First-principles data

- CoRh [R3̄m], (101̄0) facet, 5.3 Å film: r²SCAN N(E) within ~0.2 eV of E_F 0.928 states/eV per atom, degree of spin polarisation around E_F -47.30 %, largest atomic spin magnetic moment 2.252 μ_B
- NiFe₃B₂ [Fmm2]: GGA-PBE N(E) within ~0.2 eV of E_F 0.701 states/eV per atom, degree of spin polarisation around E_F -16.51 %, largest atomic spin magnetic moment 2.033 μ_B
- AuCu3Sn4 [P-3m1]: GGA-PBE N(E) within ~0.2 eV of E_F 0.351 states/eV per atom
- Pd₂Si [P6̄2m]: GGA-PBEsol N(E) within ~0.2 eV of E_F 0.198 states/eV per atom
- CuSnO₂ [P4mm], two-dimensional (2D) nanosheet, 2 layers: PBE+D3 (remark: doubtful) N(E) within ~0.2 eV of E_F 0.261 states/eV per atom
- NbTa [Cmmm], (010) facet, 18.5 Å film: GGA-PBEsol N(E) within ~0.2 eV of E_F 1.342 states/eV per atom
- AgTa [P4/nmm], (001) facet, 12.1 Å film: GGA-PBEsol N(E) within ~0.2 eV of E_F 1.250 states/eV per atom
- TaTiGe₂Si₂ [C2], (100) facet, 4.3 Å film: GGA-PBEsol N(E) within ~0.2 eV of E_F 0.492 states/eV per atom
- BP, (101̄0)-oriented slab, about 8 Å thick, with Ga for the outermost B: GGA-PBEsol N(E) within ~0.2 eV of E_F 0.344 states/eV per atom
- Al₂Ti [Cmmm], (100) facet, 9.8 Å film: GGA-PBE N(E) within ~0.2 eV of E_F 0.681 states/eV per atom
- epsilon-FeSi [P213], (001) surface, 6.7 Å film: GGA-PBE (remark: doubtful: the average over energy may be far from the value at the Fermi level itself, and can even change the other way) N(E) within ~0.2 eV of E_F 1.500 states/eV per atom
- Mo₂W [Fmmm]: LDA (VWN) N(E) within ~0.2 eV of E_F 0.584 states/eV per atom
- L12 Pt₃Sc, (111) facet, 6.9 Å film: LDA+SOC N(E) within ~0.2 eV of E_F 0.977 states/eV per atom
- MnP-type NiSi [Pnma], (100) facet, 5.1 Å film: AM05 N(E) within ~0.2 eV of E_F 0.729 states/eV per atom
- fluorite-type CoSi₂ [Fm3̄m], (110) facet, 11.3 Å film: GGA-PBE N(E) within ~0.2 eV of E_F 0.470 states/eV per atom
- BaSi [Cmcm], (001) facet, 4.1 Å film: GGA-PBE N(E) within ~0.2 eV of E_F 1.132 states/eV per atom